Calculated properties

formula & case & functional & remark & log10(r_net / s⁻¹) per site at 150 °C, competing reactions neglected & log10(r_net / s⁻¹) per site at 250 °C, competing reactions neglected & log10(r_net / s⁻¹) per site at 350 °C, competing reactions neglected \\
\hline
OH-terminated amorphous SiO2 (4.1 OH nm⁻²) & reaction Ru(acac)2(CO)2 → Ru(acac)2(CO)* + CO (Ru(acac)2(CO)2 = bis(acetylacetonato)dicarbonylruthenium) at a full inhibitor layer of acetic acid (bound by AcOH + OH* → C2H3O2* + H2O; 3.4 per nm²), 10 Pa gas pressure, 1.45 nm² cell & transition-state theory on rev-vdW-DF2//r2SCAN+rVV10 & not checked against measurements; an unconfirmed saddle; crowded by its periodic images; one patch of a glass that a learned potential made; the separated products may be too high; the slab has a lower form; with estimated vibrations & -21.0 & -17.7 & -15.5 \\